HSE06 predicts that monoclinic Eu4WO7 (space group P2_1) has a maximum local magnetic moment of 6.77 Bohr magnetons, a Js of 1.76 T and an energy advantage of parallel spin alignment over the best alternative arrangement of 1 meV per magnetic atom.
r2SCAN gives monoclinic NaSr6O6(O2) (space group P2_1/c) (remark: the magnetic order is undecided) a maximum local magnetic moment of 0.35 Bohr magnetons, a Js of 0.05 T and an energy advantage of parallel spin alignment over the best alternative arrangement of 0.0 meV per magnetic atom.